At the PBE level, ScTaO4 (Cmmm) (remark: doubtful) shows a me* of 0.85 m_e. At the r²SCAN level, MgZn3O4 (Pmm2) (+1.6% uniaxial strain along [100]) shows a me* of 0.24 m_e.